Simulation summary

Task: estimate the HSE06-D3(BJ)//r2SCAN+rVV10 result for the reaction O-AlEt2* + H2 → O-AlHEt* + C2H6 (co-reactant's ligand exchange; following O-H* + AlEt3 → O-AlEt2* + C2H6; the grafted Al is bonded to one O and one OH of the surface) on α-cristobalite SiO2(101) with a single-silanol density of 4.9 nm⁻² (1.63 nm² supercell).
Answer: calculated gap of the thin slab with its surface states (before the step) 5.11 eV, highest occupied level of the slab (before the step, relative to vacuum) -6.53 eV, lowest unoccupied level of the slab (before the step, relative to vacuum) -1.42 eV, calculated gap of the thin slab with its surface states (at the transition state) 5.41 eV, calculated gap of the thin slab with its surface states (after the step, with any gaseous product gone) 5.59 eV and highest occupied level of the slab (after the step, with any gaseous product gone, relative to vacuum) -7.06 eV